CuAlTe2 [I-42d] (+1.5% biaxial strain in the (001) plane) was studied in GGA-PBEsol, where its hole effective mass (harmonic mean over directions) equals 0.229 m₀, its strain energy E$_{s}$ equals 2.481 meV/atom and its mean in-plane stress σ$_{∥}$ (positive = tensile) equals 1.004 GPa.

SrPbO2 [P-3m1] was studied in r²SCAN, where its hole effective mass (harmonic mean over directions) equals 0.849 m₀.

Within SCAN+rVV10, tetragonal SrHfO$_{3}$ [I4/mcm] (ε_[110] = -1.5%, uniaxial) (remark: doubtful) is found to have a hole effective mass (harmonic mean over directions) of 2.327 m₀.

scheelite-type BaWO4 [I41/a] was studied in GGA-PBEsol (remark: doubtful), where its hole effective mass (harmonic mean over directions) equals 2.849 m₀.

C$_{8}$H$_{6}$I$_{4}$ [P$\bar{1}$] (P = 3 GPa) was studied in rVV10, where its hole effective mass (harmonic mean over directions) equals 0.836 m₀.

Hf$_{2}$Te$_{3}$SCl$_{4}$ [Cm] was studied in rev-vdW-DF2, where its hole effective mass (harmonic mean over directions) equals 0.689 m₀.

Within LDA, LiLuNiPb [F$\bar{4}$3m] (+1% (001) biaxial strain) (remark: doubtful: the gap is so narrow that the bands may be inverted) is found to have a hole effective mass (harmonic mean over directions) of 0.223 m₀.

Within rev-vdW-DF2, ScBr2I [C2/m] (+2.4% biaxial strain in the (001) plane) is found to have a hole effective mass (harmonic mean over directions) of 0.698 m₀, a strain energy E$_{s}$ of 4.691 meV/atom and a mean in-plane stress σ$_{∥}$ (positive = tensile) of 0.989 GPa.

Within r2SCAN+D3(BJ), HfTiS3Se [Cm] is found to have a hole effective mass (harmonic mean over directions) of 0.256 m₀.

Within GGA-PBEsol, Cu2ZnTiS2Se2 [P1] (remark: doubtful) is found to have a hole effective mass (harmonic mean over directions) of 0.700 m₀.

Within MS-B86bl, Ba$_{4}$BiTe$_{2}$Br [I4/mmm] is found to have a hole effective mass (harmonic mean over directions) of 0.391 m₀.

Within LDA, Bi$_{2}$Te$_{3}$ [P$\bar{3}$m1] (-1% (0001) biaxial strain) is found to have a hole effective mass (harmonic mean over directions) of 0.413 m₀. Experiment gives unstrained Bi2Te3 (R-3m) a hole mass of 0.21 m_e (300 K).